DFT results

La3Rh2In4 (space group P-6) by r²SCAN -> states at the Fermi level 0.57 per eV per atom
cubic GaHfPt₂ (space group Fm3̄m, no. 225) by r²SCAN -> states at the Fermi level 0.47 per eV per atom
tetragonal ordered SnSb₀.₈As₀.₂ (space group I4/mmm, no. 139) by r²SCAN+rVV10 -> states at the Fermi level 0.35 per eV per atom
tetragonal BiTl₈ (space group I4/mmm, no. 139) by r²SCAN -> states at the Fermi level 0.44 per eV per atom
triclinic Sn₄AuAs₂ (space group P1̄, no. 2) by r²SCAN+rVV10 -> states at the Fermi level 0.39 per eV per atom
CaMgBi2 (space group P4/nmm) by r²SCAN+rVV10 -> states at the Fermi level 0.24 per eV per atom
tetragonal Sn₃La₅ (space group I4/mcm, no. 140) by r²SCAN -> states at the Fermi level 0.83 per eV per atom
monoclinic AuNb₄Ta (space group P2/m, no. 10) by r²SCAN -> states at the Fermi level 0.98 per eV per atom